Calculations on monoclinic SrMg4S3O2 (space group Cm) with DFT-LDA (remark: doubtful: it includes the strain energy of another functional's geometry) yield a mixing energy relative to SrMg4S5 and SrMg4O5 in the C2/m structure of 123.6 meV atom⁻¹.